CsI [P63/mmc] by hybrid DFT (HSE06) -> lowest Γ-point phonon frequency excluding acoustic modes (imaginary reported as negative) 35.88 cm-1
Al3SrSi [I4mm] by HISS (remark: without LO-TO splitting) -> ω_max(Γ) 388 cm-1
NiPtAl2 [P4/mmm], +1.6% uniaxial strain along [001], other dimensions held by SevenNet-l3i5 (machine-learned potential) (remark: doubtful: it relaxed to a cell whose proportions differ from the given one's by over 8%; without LO-TO splitting) -> ω_max(Γ) 331 cm-1
InAl3PSb3 [R3m] by DFT (r2SCAN) -> lattice parameter a 8.601 Å, cell length c 10.59 Å, volumetric mass density 4.349 g/cm^3, mean distance to the closest neighbouring atom 2.548 Å
PbSiO4 [C2221] by DFT (r2SCAN) -> incompressibility 19 GPa
Ru2SrBGe2 [P4/mmm] by PET-OMAD-S (machine-learned potential) -> C44 66.89 GPa, Poisson's ratio (Voigt–Reuss–Hill average) 0.204, aggregate compressional wave velocity V_P 5.716 km s⁻¹, transverse wave speed c_T in a polycrystalline solid 3.486 km s⁻¹, Debye temperature derived from elastic moduli 453.4 K
V8SiGe3 [P422] by MACE-MPA-0 (machine-learned potential) -> G_VRH 57.61 GPa, VRH Young's modulus 152.6 GPa, C11 224.0 GPa, C12 143.6 GPa, C13 94.42 GPa, C33 203.4 GPa
Ga3PNSb [Cm] by DFT (PBEsol) -> transverse wave speed c_T in a polycrystalline solid 2.461 km s⁻¹, Debye temperature derived from elastic moduli 305.4 K
kesterite-type SnNiCu2S4 by DFT (PBEsol) -> magnetic moment 0.09 Bohr magnetons per atom
ZnCuBa2 [R3m], 1.5 GPa by DFT (PBEsol) -> volume 32.4 A^3/atom
Fe4SrBaP4 [Cmmm] by DFT (PBEsol) -> volume 16.6 A^3/atom
Zr2NbC2N [P-3m1] by DFT (r2SCAN) -> bulk resistivity at room temperature 25.2 uOhm cm
Mo2ScInO8 [P-3m1] by DFT (r2SCAN) (remark: without LO-TO splitting) -> ω_max(Γ) 980 cm-1
CaPtN [P42/mmc] by optB86b-vdW -> formation energy per atom -0.83 eV/atom
AlSrCsI6 [P312] by TASK -> computed lowest direct band-gap energy E_dir 4.071 eV
SnRhHfLi [F-43m] by SCAN -> electron effective mass 2.20 m_0